Simulation summary

At the MS-PBEl level, a (10-10)-oriented surface of CsK2At3 [P-3m1] (9.0 Å thin film) (remark: doubtful: it includes the strain energy of another functional's geometry) shows a surface formation energy of 0.20 J m-2.
According to PET-OMat-S (machine-learned potential), a neutral Mo-site vacancy (VMo) (site 1 of 5) in W-Mo compound WMo11 [Immm] (W-rich case, periodic cell with 24 atoms) has an energy of formation of 2.98 eV.
According to DFT-PBEsol, the V-Ru-Ga compound V3Ru3Ga2 [R3m] has a density of states N(E) averaged over approximately E_F ± 0.2 eV of 0.649 states/eV per atom, a Voigt–Reuss–Hill shear modulus of 99.39 GPa, a VRH Young's modulus of 262.3 GPa, a single-crystal elastic constant C11 of 395.4 GPa, a single-crystal elastic constant C12 of 175.0 GPa and a single-crystal elastic constant C13 of 156.2 GPa.
At the vdW-DF-cx level, S replacing B (SB) (site 2 of 2) in tantalum niobium aluminum boride (TaNb2AlB8) [P6/mmm] (1 out of 32) (remark: doubtful: it includes the strain energy of another functional's geometry) shows an energy of substitution of 3.54 eV.
At the DFT-PBEsol level, the (110) surface of Ca5RhPd4 [P4/mmm] (9.9 Å film) shows a surface formation energy of 0.89 J m-2.
At the DFT-r2SCAN level, the (11-20) surface of Al4NP3 [R3m] (5.5 Å film) shows a calculated band gap E_g of 0.95 eV.
At the PBE0 level, Ti substituting for Mn in Rb2MnF5 [P4/mmm] (1 in 4) shows a calculated electronic gap between occupied and empty levels of 2.821 eV, a net magnetic moment of the simulation cell (spin only) of 5 μB and a maximum site-projected spin moment of 4.378 μB.
According to PBEsol+D3(BJ), Cs3K2RbS6 [Imm2] has a formation enthalpy of -1.24 eV atom⁻¹.